Calculated properties

AgAuAl [Cmcm] by GGA-PBEsol => average volume per atom 16 Å³ per atom